Calculated properties

| Crystal | Space group | Theory | Result |
|---|---|---|---|
| NbNi6Al | Pm-3m | DFT-r2SCAN | density 8.53 g/cm³; energy above competing phases 10 meV/atom; cohesive energy 5.10 eV/atom; states at Fermi level 0.15 per eV per atom |
| FeMn4BaGe2Sb | P4/nmm, tetragonal | DFT-r2SCAN | density 6.28 g/cm³; energy above competing phases 49 meV/atom; cohesive energy 3.69 eV/atom; states at Fermi level 0.26 per eV per atom |
| Ag11Sb | C2/m, monoclinic | DFT-r2SCAN | density 10.02 g/cm³; energy above competing phases 26 meV/atom; cohesive energy 2.82 eV/atom; states at Fermi level 0.25 per eV per atom |
| Pd3LaSi | P4mm, tetragonal | DFT-PBEsol | density 8.85 g/cm³; energy above competing phases 5 meV/atom; states at Fermi level 0.58 per eV per atom |
| Ti2HfScN4 | C2/m, monoclinic | DFT-r2SCAN | density 7.44 g/cm³; energy above competing phases 29 meV/atom; cohesive energy 6.86 eV/atom; states at Fermi level 0.28 per eV per atom |
| NiLuEr | Pnma, orthorhombic | DFT-r2SCAN | density 10.22 g/cm³; energy above competing phases 7 meV/atom; states at Fermi level 0.90 per eV per atom |
| Th2O2TeS | P4/nmm, tetragonal | r2SCAN+rVV10 | density 8.87 g/cm³; energy above competing phases 6 meV/atom; cohesive energy 7.16 eV/atom |
| Cd2NF | I4_1/amd, tetragonal | r2SCAN+rVV10 | density 7.51 g/cm³; energy above competing phases 237 meV/atom; cohesive energy 2.81 eV/atom; states at Fermi level 0.05 per eV per atom |